Computed values

* rhombohedral LaSSbZn [R-3m, no. 166], Hf_La defect, 1/8 substitution: HSE06 hybrid DFT calculated width of the largest electronic gap close to E_F 0.293 eV, calculated occupied-unoccupied gap 0.000 eV
* monoclinic AgCNO [P2_1/m, no. 11], Cr_Ag defect, 1/8 substitution: rVV10 (remark: doubtful) calculated width of the largest electronic gap close to E_F 1.256 eV